Calculated properties

Q: What does DFT (r2SCAN) give for Er3RhB4 (P-6m2)?
A: The shear modulus G is 97 GPa and the modulus of elasticity in tension is 238 GPa.